Computed values

A vacancy of Zn in ZnTe (F-43m) (net spin 0 μB at charge 0 and 1 μB at charge -1) was studied in HSE06 (remark: the spin is unsure; such values missed their lab check), where its ΔE_rel at q = -1, initial geometry q = 0 equals 1.52 eV.
Within r2SCAN, O on N's site in Si2N2O (Cmc21) (net spin 1 μB at charge -2 and 0 μB at charge -3) (remark: one charge is never the lowest (negative U); such values missed their lab check) is found to have a ΔE_rel at q = -2, initial geometry q = -3 of 1.70 eV and a ΔE_rel at q = -3, initial geometry q = -2 of 1.31 eV.
Within r2SCAN, an oxygen vacancy defect next to a substitutional barium impurity at the hafnium site (Vac_O–Ba_Hf) in monoclinic hafnium(IV) oxide (at the O site with 3 Hf neighbors (average distance 2.08 Å), spin moment 1 μB in the +1 charge state and 0 μB in the 0 charge state) (remark: one charge is never the lowest (negative U); from an extrapolated curve; such values missed their lab check) is found to have a ΔE_rel at q = +1, initial geometry q = 0 of 0.65 eV and a mean number of phonons emitted (Huang–Rhys factor) on relaxing in charge state +1 from the charge 0 geometry of 20.
Interstitial nitrogen next to a substitutional nitrogen impurity at the carbon site (N_i–N_C) in 4H-carborundum (at the k site of C, total magnetic moment 0 μ_B for q = +2 and 1 μ_B for q = +1) was studied in HISS (remark: the pair isn't bound at some charges; such values missed their lab check), where its ΔE_rel at q = +2, initial geometry q = +1 equals 0.54 eV, its mean number of phonons emitted (Huang–Rhys factor) on relaxing in charge state +2 from the charge +1 geometry equals 6.8, its effective phonon energy ħΩ in charge state +2, along the +2/+1 configuration coordinate equals 74 meV, its ΔE_rel at q = +1, initial geometry q = +2 equals 0.57 eV, its mean number of phonons emitted (Huang–Rhys factor) on relaxing in charge state +1 from the charge +2 geometry equals 6.8 and its effective phonon energy ħΩ in charge state +1, along the +2/+1 configuration coordinate equals 79 meV.
Interstitial carbon next to tellurium on a lattice site (C_i–Te_Si) in diamond cubic elemental silicon (Fd-3m) (total magnetic moment 1 μB for q = +1 and 0 μB for q = 0) was studied in r2SCAN (remark: such values missed their lab check), where its ΔE_rel at q = +1, initial geometry q = 0 equals 0.08 eV, its mean number of phonons emitted (Huang–Rhys factor) on relaxing in charge state +1 from the charge 0 geometry equals 3.1, its effective phonon energy ħΩ in charge state +1, along the +1/0 configuration coordinate equals 26 meV, its ΔE_rel at q = 0, initial geometry q = +1 equals 0.08 eV, its mean number of phonons emitted (Huang–Rhys factor) on relaxing in charge state 0 from the charge +1 geometry equals 3.0 and its effective phonon energy ħΩ in charge state 0, along the +1/0 configuration coordinate equals 25 meV.
Within HSE06, Ta on Al's site in wurtzite AlN (P63mc) (net spin 1 μB at charge +1 and 2 μB at charge 0) (remark: such values missed their lab check) is found to have a ΔE_rel at q = +1, initial geometry q = 0 of 0.78 eV, a mean number of phonons emitted (Huang–Rhys factor) on relaxing in charge state +1 from the charge 0 geometry of 18, an effective phonon energy ħΩ in charge state +1, along the +1/0 configuration coordinate of 35 meV, a ΔE_rel at q = 0, initial geometry q = +1 of 0.76 eV, a mean number of phonons emitted (Huang–Rhys factor) on relaxing in charge state 0 from the charge +1 geometry of 18 and an effective phonon energy ħΩ in charge state 0, along the +1/0 configuration coordinate of 34 meV.
Within HSE06, a substitutional niobium impurity at the indium site (Nb_In) in zincblende indium monophosphide (F-43m) (total magnetic moment 0 μB for q = +2 and 1 μB for q = +1) (remark: such values missed their lab check) is found to have a ΔE_rel at q = +2, initial geometry q = +1 of 0.17 eV, a mean number of phonons emitted (Huang–Rhys factor) on relaxing in charge state +2 from the charge +1 geometry of 6.8, an effective phonon energy ħΩ in charge state +2, along the +2/+1 configuration coordinate of 23 meV, a ΔE_rel at q = +1, initial geometry q = +2 of 0.17 eV, a mean number of phonons emitted (Huang–Rhys factor) on relaxing in charge state +1 from the charge +2 geometry of 6.7 and an effective phonon energy ħΩ in charge state +1, along the +2/+1 configuration coordinate of 23 meV.
Within HSE06, interstitial nitrogen (N_i) in ordered Hf0.5Zr0.5O2 (Pc) (M_tot = 0 μ_B at q = +3, M_tot = 1 μ_B at q = +2, metastable state at q = +2) (remark: from an extrapolated curve; such values missed their lab check) is found to have a ΔE_rel at q = +2, initial geometry q = +3 of 4.66 eV.
Within HSE06, an oxygen vacancy defect next to a substitutional yttrium impurity at the aluminum site (Vac_O–Y_Al) in α-aluminum(III) oxide (total magnetic moment 1 μB for q = -1 and 0 μB for q = -2) (remark: the spin is unsure; such values missed their lab check) is found to have a ΔE_rel at q = -1, initial geometry q = -2 of 1.21 eV, a mean number of phonons emitted (Huang–Rhys factor) on relaxing in charge state -1 from the charge -2 geometry of 20, an effective phonon energy ħΩ in charge state -1, along the -1/-2 configuration coordinate of 51 meV, a ΔE_rel at q = -2, initial geometry q = -1 of 1.16 eV, a mean number of phonons emitted (Huang–Rhys factor) on relaxing in charge state -2 from the charge -1 geometry of 19 and an effective phonon energy ħΩ in charge state -2, along the -1/-2 configuration coordinate of 51 meV.
A substitutional antimony impurity at the lanthanum site (Sb_La) in hexagonal lanthanum sesquioxide (P-3m1) (M_tot = 1 μ_B at q = -1, M_tot = 0 μ_B at q = -2, metastable state at q = -1) was studied in r2SCAN (remark: one charge is never the lowest (negative U); such values missed their lab check), where its ΔE_rel at q = -1, initial geometry q = -2 equals 1.05 eV and its ΔE_rel at q = -2, initial geometry q = -1 equals 1.32 eV.
Within HISS, F on N's site next to Ge on Ga's site in wurtzite GaN (P63mc) (net spin 0 μB at charge +3 and 1 μB at charge +2) (remark: one charge is never the lowest (negative U); the pair isn't bound at some charges; such values missed their lab check) is found to have a ΔE_rel at q = +3, initial geometry q = +2 of 1.57 eV.
Within r2SCAN+rVV10 with HSE06 band edges, a substitutional iron impurity at the gallium site (Fe_Ga) in zincblende gallium(III) antimonide (remark: an unsure finite-size correction; unreliable, as a larger cell changes the relaxation energy greatly; this method missed its lab check on levels) is found to have a d_FC (electron capture, initial charge state 0) of 0.09 eV.
Within HISS, a substitutional chlorine impurity at the oxygen site (Cl_O) in monoclinic zirconium(IV) oxide (P2_1/c) (O site, CN = 3 (Zr), d_avg = 2.09 Å, M = 0 μB (q = +3), 1 μB (q = +2), metastable at q = +2) (remark: it has rearranged away from the named sites; the same atoms are lower as another defect; one charge is never the lowest (negative U); from an extrapolated curve; such values missed their lab check) is found to have a ΔE_rel at q = +3, initial geometry q = +2 of 3.15 eV.
Within DD-r2SCAN, a substitutional carbon impurity at the oxygen site (C_O) in rocksalt magnesium monoxide (total magnetic moment 2 μB for q = 0 and 1 μB for q = -1) (remark: from an extrapolated curve; such values missed their lab check) is found to have a ΔE_rel at q = 0, initial geometry q = -1 of 1.26 eV and a mean number of phonons emitted (Huang–Rhys factor) on relaxing in charge state 0 from the charge -1 geometry of 19.
Within HSE06, Ge on Si's site next to interstitial Na in alpha-quartz SiO2 (P3221) (net spin 0 μB at charge +1 and 1 μB at charge 0, in a metastable form at charge 0) (remark: one charge is never the lowest (negative U); from an extrapolated curve; such values missed their lab check) is found to have a ΔE_rel at q = 0, initial geometry q = +1 of 2.49 eV and a mean number of phonons emitted (Huang–Rhys factor) on relaxing in charge state 0 from the charge +1 geometry of 76.
A native oxygen interstitial (O_i) in cubic yttrium sesquioxide (total magnetic moment 1 μB for q = +1 and 0 μB for q = 0) was studied in r2SCAN (remark: from an extrapolated curve; such values missed their lab check), where its ΔE_rel at q = +1, initial geometry q = 0 equals 0.85 eV and its mean number of phonons emitted (Huang–Rhys factor) on relaxing in charge state +1 from the charge 0 geometry equals 33.
Within DD-r2SCAN, a substitutional silver impurity at the gallium site (Ag_Ga) in zincblende gallium monophosphide (total magnetic moment 2 μB for q = 0 and 1 μB for q = -1) (remark: the spin is unsure; such values missed their lab check) is found to have a ΔE_rel at q = 0, initial geometry q = -1 of 0.11 eV, a mean number of phonons emitted (Huang–Rhys factor) on relaxing in charge state 0 from the charge -1 geometry of 6.1, an effective phonon energy ħΩ in charge state 0, along the 0/-1 configuration coordinate of 16 meV, a ΔE_rel at q = -1, initial geometry q = 0 of 0.12 eV, a mean number of phonons emitted (Huang–Rhys factor) on relaxing in charge state -1 from the charge 0 geometry of 6.3 and an effective phonon energy ħΩ in charge state -1, along the 0/-1 configuration coordinate of 17 meV.
Within HSE06, C on O's site next to a vacancy of O in β-Ga2O3 (C2/m) (on the O site with 3 Ga neighbours at a mean 1.91 Å and the O site with 4 Ga neighbours at a mean 2.01 Å, net spin 1 μB at charge -1 and 0 μB at charge -2, in a metastable form at charge -2) (remark: one charge is never the lowest (negative U); such values missed their lab check) is found to have a ΔE_rel at q = -1, initial geometry q = -2 of 1.08 eV, a mean number of phonons emitted (Huang–Rhys factor) on relaxing in charge state -1 from the charge -2 geometry of 33, an effective phonon energy ħΩ in charge state -1, along the -1/-2 configuration coordinate of 27 meV, a ΔE_rel at q = -2, initial geometry q = -1 of 1.01 eV, a mean number of phonons emitted (Huang–Rhys factor) on relaxing in charge state -2 from the charge -1 geometry of 30 and an effective phonon energy ħΩ in charge state -2, along the -1/-2 configuration coordinate of 27 meV.
Within DD-RSH-CAM, a substitutional nitrogen impurity at the antimony site (N_Sb) in aluminium antimonide (AlSb) (F-43m) (remark: unreliable, as a larger cell changes the relaxation energy greatly) is found to have a reorganization energy for hole capture by the q = -1 defect of 0.07 eV.
Within HSE06, cadmium on a lattice site (Cd_C) in cubic diamond (carbon) (total magnetic moment 1 μB for q = -1 and 0 μB for q = -2) (remark: such values missed their lab check) is found to have a ΔE_rel at q = -1, initial geometry q = -2 of 0.11 eV, a mean number of phonons emitted (Huang–Rhys factor) on relaxing in charge state -1 from the charge -2 geometry of 2.0, an effective phonon energy ħΩ in charge state -1, along the -1/-2 configuration coordinate of 53 meV, a ΔE_rel at q = -2, initial geometry q = -1 of 0.11 eV, a mean number of phonons emitted (Huang–Rhys factor) on relaxing in charge state -2 from the charge -1 geometry of 2.0 and an effective phonon energy ħΩ in charge state -2, along the -1/-2 configuration coordinate of 53 meV.
Within HISS, a substitutional tin impurity at the titanium site (Sn_Ti) in anatase titanium(IV) oxide (total magnetic moment 1 μB for q = +1 and 0 μB for q = 0) (remark: such values missed their lab check) is found to have a ΔE_rel at q = +1, initial geometry q = 0 of 1.40 eV, a mean number of phonons emitted (Huang–Rhys factor) on relaxing in charge state +1 from the charge 0 geometry of 31, an effective phonon energy ħΩ in charge state +1, along the +1/0 configuration coordinate of 41 meV, a ΔE_rel at q = 0, initial geometry q = +1 of 1.52 eV, a mean number of phonons emitted (Huang–Rhys factor) on relaxing in charge state 0 from the charge +1 geometry of 31 and an effective phonon energy ħΩ in charge state 0, along the +1/0 configuration coordinate of 44 meV.
As on O's site in bixbyite In2O3 (Ia-3) (net spin 0 μB at charge +3 and 1 μB at charge +2, in a metastable form at charge +3) was studied in DD-r2SCAN (remark: it has rearranged away from the named sites; a lower electronic state was found; one charge is never the lowest (negative U); from an extrapolated curve; such values missed their lab check), where its ΔE_rel at q = +2, initial geometry q = +3 equals 1.97 eV.
Interstitial hydrogen next to a substitutional carbon impurity at the silicon site (H_i–C_Si) in zincblende Si0.5Ge0.5 (chemically ordered alloy, total spin moment of 0 μ_B in the +1 charge state and 1 μ_B in the 0 charge state) was studied in HISS (remark: the same atoms are lower as another defect; such values missed their lab check), where its ΔE_rel at q = +1, initial geometry q = 0 equals 0.14 eV, its mean number of phonons emitted (Huang–Rhys factor) on relaxing in charge state +1 from the charge 0 geometry equals 6.8, its effective phonon energy ħΩ in charge state +1, along the +1/0 configuration coordinate equals 21 meV, its ΔE_rel at q = 0, initial geometry q = +1 equals 0.11 eV, its mean number of phonons emitted (Huang–Rhys factor) on relaxing in charge state 0 from the charge +1 geometry equals 5.8 and its effective phonon energy ħΩ in charge state 0, along the +1/0 configuration coordinate equals 19 meV.
A nitrogen vacancy defect next to a substitutional oxygen impurity at the nitrogen site (Vac_N–O_N) in β-trisilicon tetranitride (N sites with 3 Si ligands, mean bond length 1.73 Å, and 3 Si ligands, mean bond length 1.74 Å, net spin moment 0 μB when the charge is +2 and 1 μB when it is +1, metastable geometry at charge +2) was studied in r2SCAN (remark: one charge is never the lowest (negative U); the pair isn't bound at some charges; such values missed their lab check), where its ΔE_rel at q = +2, initial geometry q = +1 equals 1.29 eV, its mean number of phonons emitted (Huang–Rhys factor) on relaxing in charge state +2 from the charge +1 geometry equals 31, its effective phonon energy ħΩ in charge state +2, along the +2/+1 configuration coordinate equals 37 meV, its ΔE_rel at q = +1, initial geometry q = +2 equals 1.56 eV, its mean number of phonons emitted (Huang–Rhys factor) on relaxing in charge state +1 from the charge +2 geometry equals 34 and its effective phonon energy ħΩ in charge state +1, along the +2/+1 configuration coordinate equals 42 meV.
Within HSE06, W on In's site next to Zn on Ga's site in InGaZnO4 (P2/m) (with its cations ordered, on the In site with 6 O neighbours at a mean 2.19 Å, net spin 1 μB at charge +1 and 2 μB at charge 0, in a metastable form at charge +1) (remark: from an extrapolated curve; such values missed their lab check) is found to have a ΔE_rel at q = 0, initial geometry q = +1 of 0.91 eV and a mean number of phonons emitted (Huang–Rhys factor) on relaxing in charge state 0 from the charge +1 geometry of 20.
Cr on B's site in cubic BAs (F-43m) (net spin 3 μB at charge 0 and 4 μB at charge -1) was studied in r2SCAN (remark: such values missed their lab check), where its ΔE_rel at q = 0, initial geometry q = -1 equals 0.16 eV, its mean number of phonons emitted (Huang–Rhys factor) on relaxing in charge state 0 from the charge -1 geometry equals 10, its effective phonon energy ħΩ in charge state 0, along the 0/-1 configuration coordinate equals 15 meV, its ΔE_rel at q = -1, initial geometry q = 0 equals 0.13 eV, its mean number of phonons emitted (Huang–Rhys factor) on relaxing in charge state -1 from the charge 0 geometry equals 8.3 and its effective phonon energy ħΩ in charge state -1, along the 0/-1 configuration coordinate equals 16 meV.
Within DD-r2SCAN, a substitutional copper impurity at the gallium site (Cu_Ga) in CuAu-type In0.5Ga0.5As (total magnetic moment 1 μB for q = -1 and 0 μB for q = -2) (remark: such values missed their lab check) is found to have a ΔE_rel at q = -1, initial geometry q = -2 of 0.08 eV, a mean number of phonons emitted (Huang–Rhys factor) on relaxing in charge state -1 from the charge -2 geometry of 6.5, an effective phonon energy ħΩ in charge state -1, along the -1/-2 configuration coordinate of 11 meV, a ΔE_rel at q = -2, initial geometry q = -1 of 0.09 eV, a mean number of phonons emitted (Huang–Rhys factor) on relaxing in charge state -2 from the charge -1 geometry of 6.8 and an effective phonon energy ħΩ in charge state -2, along the -1/-2 configuration coordinate of 12 meV.
Within HSE06, a substitutional nitrogen impurity at the oxygen site (N_O) in zirconium(IV) silicate (ZrSiO4) (I4_1/amd) (total magnetic moment 0 μB for q = +1 and 1 μB for q = 0) (remark: one charge is never the lowest (negative U); the same atoms are lower as another defect; a lower electronic state was found; such values missed their lab check) is found to have a ΔE_rel at q = +1, initial geometry q = 0 of 2.13 eV and a ΔE_rel at q = 0, initial geometry q = +1 of 4.58 eV.